DFT results

trigonal intermetallic PtAuIn<sub>2</sub> in P-3m1, trigonal
functional: DFT-r2SCAN
mean density of states in a window of roughly ±0.2 eV centred on E<sub>F</sub>: 0.365 states/eV per atom
avg. Fermi velocity v<sub>F</sub>: 10.04 10⁵ m/s
polarization-averaged intraband plasma energy: 7.331 eV
unscreened plasma energy in the basal plane: 8.110 eV
c-axis Drude plasma frequency: 5.448 eV
in-plane ρλ product: 8.676 10⁻¹⁶ Ω m²

monoclinic zinc tin sulfide ZnSnS<sub>2</sub> in C2/m, monoclinic
functional: DFT-r2SCAN
ΔH<sub>f</sub>: -0.49 eV atom⁻¹